HSE06 gives an O vacancy with added 2 H near the interface of HfO2 on Ge(001) (0.4 Å into the amorphous HfO2 from interface 1, the upper (001) face of Ge against HfO2) (remark: one site in one model; includes a wider rearrangement of the stack; not checked against measurements) a total binding energy with respect to 2 isolated H atoms (positive = stable), with the charge state held at 0 of 5.57 eV and an E$_{b}$ relative to 2 isolated H atoms (E$_{b}$ > 0 if bound), E$_{F}$ at the conduction band minimum of Ge of 5.57 eV. r2SCAN predicts that near-interfacial V_O defect containing 2 added H atoms, a-HfO$_{2}$ on a-SiO$_{2}$ (0.8 angstroms inside the SiO$_{2}$ (amorphous) from interface 1) (remark: one site in one model; not checked against measurements) has a total binding energy with respect to 2 isolated H atoms (positive = stable), with the charge state held at +1 of 4.11 eV, a total binding energy with respect to 2 isolated H atoms (positive = stable), with the charge state held at 0 of 4.27 eV, a total binding energy with respect to 2 isolated H atoms (positive = stable), Fermi level at the middle of the a-HfO$_{2}$ band gap of 4.27 eV and a binding energy of 2 H relative to free atoms (positive = bound), with the Fermi level at the conduction band minimum of amorphous HfO$_{2}$ of 4.27 eV. HSE06 predicts that an O vacancy with added 2 H near the interface of amorphous Al2O3 on β-Ga2O3(-201) (3.3 Å into the β-Ga2O3 from interface 1) (remark: one site in one model; includes a wider rearrangement of the stack; its depth differs with its charge; not checked against measurements) has a total binding energy with respect to 2 isolated H atoms (positive = stable), with the charge state held at +2 of 5.81 eV and a binding energy (positive if bound) relative to 2 free H atoms (Fermi level at mid-gap of β-Ga2O3) of 5.81 eV. HSE06 gives an O vacancy with added 2 H near the interface of amorphous Al2O3 on amorphous SiO2 (2.6 Å into the amorphous Al2O3 from interface 1) (remark: one site in one model; a nearby site is lower; a lower state of another sort isn't counted; a lower structure may be missing; the passivant doesn't stay bonded at the defect; an unsure charge correction; not checked against measurements) a binding energy against dissociation into 2 free H atoms (positive = bound), at E$_{F}$ = E$_{V}$ of amorphous Al$_{2}$O$_{3}$ of 9.24 eV.